Simulation summary

DFT (r2SCAN) run on low-density amorphous structure of InGaZnO4 at 5.53 grams per cubic centimetre, Ga atom (neighbours O at 1.83, 1.83 and 1.86 Å; H at 1.67 Å; nearest metal In at 3.02 Å; 1.67 Å from the defect) at an O vacancy holding one H (charge +1; as H on metal; the missing O was bonded to 2 In, 1 Ga and 1 Zn; nearest metals Ga at 1.7 Å, Zn at 2.0 Å, In at 2.6 Å, In at 2.9 Å and Ga at 3.2 Å) (remark: such values missed their lab check; a learned potential made the glass) finished: C_Q (e²qQ/h) of ⁷¹Ga = -15.3 MHz, electric field gradient asymmetry parameter = 0.61